{"formula": "a-InGaZnO4 obtained at a quenching rate of 3 K ps⁻¹", "case": "O atom (bonded to 3 In; 2.91 Å from the defect) at interstitial H (charge -1; as H on metal; nearest metals In at 1.8 Å, Ga at 1.9 Å, Ga at 2.5 Å, Ga at 2.8 Å and In at 3.8 Å)", "xc": "r2SCAN", "remark": "such values missed their lab check; a learned potential made the glass; usually not the lowest form at this charge; includes a lasting rearrangement of the glass; the sign means little, as η is near 1", "C_Q (e²qQ/h) of ¹⁷O [MHz]": 4.24, "EFG asymmetry parameter η": 0.95}